Computed values

At the RPBE on r²SCAN+rVV10 geometries level, Sc adatom on porous free-standing graphene lacking one six-atom ring, the 6 dangling-bond edge atoms each capped by one F (remark: the same calculation in r2SCAN+rVV10 missed its lab check) shows a relative energy of the permeation transition state (reference: isolated atom) of -1.34 eV and a transition-state energy for passing through the sheet, relative to an adatom on the pristine sheet of -0.48 eV.
At the r²SCAN on HSE06 geometries level, an interstitial calcium atom in silicon-I (charge 0, spin 1, about C3v symmetry, nucleus: Si with 4 Si at 2.35 to 2.36 Å, 5.99 Å from the atom with the most spin, mean of 3 alike) (remark: probably depends on the cell's size) shows a net unpaired spin inside the atomic Voronoi polyhedron of 0.008 electrons.
According to detailed balance with unit sticking on r²SCAN+rVV10//rev-vdW-DF2, cyclo[CHCHCHCHCHCHCHCH]* on Al/Cu-terminated η2 CuAl (001) (cell axes b < c < a) (remark: the same calculation in rev-vdW-DF2 missed its lab check on binding energies) has a desorption rate constant at 200 °C, log10(k/s⁻¹) of -10.2, a desorption rate constant at 300 °C, log10(k/s⁻¹) of -5.3 and a desorption rate constant at 400 °C, log10(k/s⁻¹) of -1.9.
At the DFT-r2SCAN level, an interstitial nitrogen atom in niobium trialuminide (NbAl3) [No. 139] (lowest-energy site, N coordinated by 5 Al and 1 Nb) shows a shortest N-Al interatomic distance of 1.96 Å, a shortest N-Nb interatomic distance of 2.18 Å and a d(N–nearest ideal Al site) of 1.92 Å.
At the LC-ωPBE-D3(BJ)/SMD//B3LYP-D4 level, the cleavage of the Si–N bond of the silicon nitride cluster model Si(NH2)2(OH)-NHSiH3 by HF in aqueous solution (6 additional explicit water molecules, 1 M etchant, associative mechanism) (remark: this method missed its lab check; the change with temperature is unreliable; probably overstates the barrier, as another protonated group would leave first; ωB97M-V's Si-N barriers are far below those from measured etch rates) shows a base-10 logarithm of the per-bond Eyring rate in s⁻¹ at 80 °C and an etchant concentration of 1 mol L⁻¹ of 7.0.
At the optB88-vdW on rev-vdW-DF2 geometries level, an ordered monolayer of the phosphonic acid C11H26NO3P (R-PO(OH)2 → RPO3H* + ½ H2, R = 11-aminoundecyl) on bare NiAl(110) (4.33 molecules per nm², 1 per cell) (remark: not checked against measurements) shows a SAM formation energy per molecule vs the unfunctionalized surface and gas-phase precursor (negative if exothermic) of -3.86 eV.
At the r²SCAN+rVV10 level, the reaction Te-O + NH3 → Te-NH2 + H-O of one molecule with one Te-O bond in TeO2 glass (product of attack on a representative 2.03 Å Te–O bond, attacked Te initially coordinated by 4 O, leaving O by 2 Te at 123° to that bond) (remark: a learned potential made the glass; other bonds change too; the attacked bond doesn't fully break; the search may have missed a lower form) shows a distance between the attacked Te and the leaving O of 2.42 Å, a Te(attacked)–N(molecule) distance of 2.16 Å, an interatomic distance between the reacting molecule's N and the migrating H of 3.20 Å and a distance between the leaving-group oxygen and the transferring hydrogen of 0.98 Å.
At the HSE06 on r²SCAN geometries level, an O atom (bonded to 2 In and 1 Ga; 3.73 Å from the defect) at an O vacancy (charge 0; the missing O was bonded to 2 In and 1 Ga; nearest metals Ga at 1.5 Å, In at 1.8 Å, In at 2.3 Å, Ga at 3.4 Å and Ga at 3.4 Å) in amorphous indium-gallium oxide (1:2 In:Ga) (remark: such values missed their lab check; a learned potential made the glass) shows a ¹⁷O QCC (C_Q) of 5.45 MHz.
At the rev-vdW-DF2//r²SCAN+rVV10 level, the reaction OH(surface) + HF(g) → F(surface) + H2O(g) on SrO-terminated tetragonal SrTiO3(001), hydroxylated and reconstructed, with bridging OH (two Sr each) and lattice OH, and F in place of 3.3 OH per nm² (1.21 nm^2 surface supercell) (remark: not checked against measurements) shows an integral reaction energy at this coverage, averaged from zero coverage of -0.73 eV and a mean reaction energy between 1.7 nm⁻² and this coverage of -0.72 eV.
According to r²SCAN+rVV10, defect-free freestanding graphene with one Br atom on it (remark: r2SCAN+rVV10 missed the one such barrier measured; bonds of the sheet break open; may not be converged) has a transition-state energy ETS for penetration (isolated-atom reference) of 14.23 eV and a relative energy at the transition state for passing through the sheet (reference ½ Br2) of 15.39 eV.
According to DD-r²SCAN, a pair made of nitrogen replacing oxygen and hafnium replacing aluminum in corundum (alumina) (ground-state structure at each charge state q) (remark: the supercell may bias an open shell's anisotropy; not checked against measurements) has a lowest diagonal component of the elastic dipole tensor in its principal axes, for charge state +1 and a Fermi level at the valence band edge (positive if it swells the crystal) of 16.9 eV, a middle of the three eigenvalues of the elastic dipole P, charge state q = +1, Fermi level pinned at the VBM, P > 0 for expansion of 21.0 eV and a largest principal value of the elastic dipole tensor in charge state +1 with the Fermi level at the VBM (positive for lattice expansion) of 25.5 eV.
According to transition-state theory with Eckart tunneling on PBE0-D3(BJ)//ωB97X-D3(BJ), the gas-phase protolysis AlH(CH3)2 + CH3SH → Al(CH3S)(CH3)2 + H2 (remark: the same calculation in ωB97M-V missed its lab check on rates; overstated, as the saddle lies below the reactants) has a common logarithm of the high-pressure limiting rate coefficient in cm³ molecule⁻¹ s⁻¹ at 100 °C of -11.5, a common logarithm of the high-pressure limiting rate coefficient in cm³ molecule⁻¹ s⁻¹ at 200 °C of -12.1, a common logarithm of the high-pressure limiting rate coefficient in cm³ molecule⁻¹ s⁻¹ at 300 °C of -12.5 and a common logarithm of the high-pressure limiting rate coefficient in cm³ molecule⁻¹ s⁻¹ at 400 °C of -12.7.
According to optB86b-vdW on r²SCAN geometries, Ir migration by the vacancy mechanism in ScAl [Pm-3m] (on Al's site, paired with a vacancy of Al) (remark: the same calculation in r2SCAN missed its lab check; the whole cell distorts, so it may depend on the cell's size; an upper bound) has a Q at fixed vacancy concentration of 2.32 eV.
According to DFT-HSE06, a pair made of a substitutional beryllium impurity and a substitutional arsenic impurity in carbon (C) [No. 227] (charge 0, spin 1/2, about C3v symmetry, nucleus: C with 3 C at 1.51 to 1.54 Å and 1 Be at 1.62 Å, 2.49 Å from the atom with the most spin, mean of 3 alike) has a ¹³C hyperfine A-tensor eigenvalue closest to zero of 20.5 MHz, a principal ¹³C hyperfine coupling constant of intermediate magnitude of 20.6 MHz, an A(¹³C) principal value (largest in magnitude) of 60.2 MHz and a core-polarization contribution to the ¹³C isotropic hyperfine coupling constant of -14.8 MHz.
According to TASK on r²SCAN+rVV10 geometries, a shorted capacitor of wurtzite AlN (0001) between Ti-ended TiN(111) electrodes (8 cation planes thick, rock-salt TiN strained to fit the film, abrupt single-domain model, with 1/3 N removed for each outermost cation at its top interface, at the bottom electrode) (remark: the same calculation in r2SCAN+rVV10 missed its lab check; sensitive to spin; includes any change in the interface's bonding) has a change in electron barrier height on polarisation reversal (pointing away from the electrode minus towards it) of -0.53 eV.
At the harmonic transition-state theory on RPBE//rev-vdW-DF2 level, SiI2N(CH3)2(a) → N(CH3)2(a) + SiI2(a), Ti5Si3(0001), Si/Ti termination (remark: the program warned about an electronic state) shows a log10 of the forward rate constant in s⁻¹ at 200 °C of 1.5, a log10 of the forward rate constant in s⁻¹ at 300 °C of 3.7, a log10 of the forward rate constant in s⁻¹ at 400 °C of 5.2 and a 300 °C reverse rate constant per site at unit coverages, log10(k/s⁻¹) of 2.6.
According to RPBE, a single Co adatom on two layers of pseudomorphic Ru on Cu(111) (remark: the same calculation in r2SCAN+rVV10 missed its lab check on metal adatoms; the adatom is partly embedded, or the surface buckles under it; probably depends on the cell's size; the added element's arrangement is assumed) has an Ead, free-atom reference (negative for exothermic adsorption) of -3.925 eV.
According to r²SCAN+rVV10, GaN (wurtzite), Ca content 16.7% and Zr content 16.7% of cation sites (ε = +2% (biaxial), (0001) film, Ga32Ca8Zr8N48 SQS supercell, collective wurtzite-to-wurtzite inversion via the layered-hexagonal geometry) has a V/N_cation at the transition state of 24.57 Å^3, a c/a ratio in the transition-state geometry of 1.415 and a theoretical band gap Eg (at the transition state) of 1.6 eV.
At the r²SCAN+rVV10 level, the band of the bend of OH bonded to Si (the higher in wavenumber of 2 such; one mode per cell) at the reacting site before the step Hf-O-H* + AlMe3 → Hf-O-AlMe2* + CH4 (earlier: HfCl4 binds at O-H and loses Cl as HCl, then H2O replaces the grafted group's Cl with OH, releasing HCl (three times)) on (101) surface of α-cristobalite SiO2 with 4.9 Q³ silanols/nm² (supercell cross-section 1.6 nm²) (remark: such values missed their lab check in r2SCAN+rVV10) shows a vibrational frequency in the harmonic approximation of 1088 cm^-1 and a harmonic freq. (deuterated, H → D) of 809 cm^-1.
According to DD-r²SCAN, palladium replacing magnesium in rock-salt magnesium oxide (μ_tot(q = +1) = 1 μB, μ_tot(q = 0) = 2 μB) (remark: such values missed their lab check) has a free-to-bound emission linewidth at 0 K (electron capture in charge state +1) of 0.87 eV.
According to HSE06 on r²SCAN+rVV10 geometries, centrosymmetric orthorhombic (Pbcn) Hf0.5Zr0.5O2 with Ba dopants on 6.25% and Nb dopants on 12.5% of the metal sites (σ = 0, single SQS configuration, Hf13Zr13Nb4Ba2O64) (remark: not checked against measurements) has a highest occupied energy level vs. that of the polar Pca2_1 polymorph, aligned on the anions of -0.58 eV and a ΔE_CBM vs polar Pca21 phase (anion alignment) of 0.07 eV.
According to r²SCAN+rVV10, the reaction Ti(NMe2)4 → Ti(NMe2)3* + NMe2* (dissociative adsorption) on (2×1)-O/W(110) with 1/2 ML of O at 3-fold sites (periodic surface cell, 1.13 nm²) (remark: this method missed its lab check on barriers) has an activation energy with respect to the adsorbed reactant of 0.12 eV, an apparent activation energy (TS relative to the separated reactants) of -1.86 eV, a reverse barrier of 0.75 eV and an energetic span of the reaction path (largest rise from any state to a later one) of 0.12 eV.
According to B3LYP-D4/C-PCM, water-induced Si–Si bond scission in the Si(OH)3-Si(SiH3)3 cluster model of silicon in aqueous solution (associative route in pure H₂O, 3 explicit waters in addition to the reactants) (remark: this method missed its lab check) has an increase in Gibbs energy at 25 °C across the pair of points setting the barrier in ωB97M-V of 84.5 kJ mol⁻¹.
At the r²SCAN on r²SCAN+rVV10 geometries level, a Cl atom (in Cl3Ti; bonded to Ti; one of 3 alike) of the adsorbed product of the step TiCl4 → TiCl3* + Cl* on pristine Ag(111) (surface concentration Γ = 0.87 nm⁻²) (remark: the product may have lower forms) shows a net Bader charge of the chlorine atom in the ground state of -0.56 e, a Bader charge on Cl in the core-hole state, including the charge of the hole of 0.00 e, a number of electrons gained by the adsorbate on core-hole formation from Bader analysis, which overestimates the charge transfer of 0.68 and a highest minus lowest initial-state Cl 2p3/2 core-level shift (CLS) among like atoms of 0.27 eV.